compound, space group, functional, D(E_F) [per eV per atom]
RbTl2MnI6, #1, r2SCAN+U+rVV10, 0.17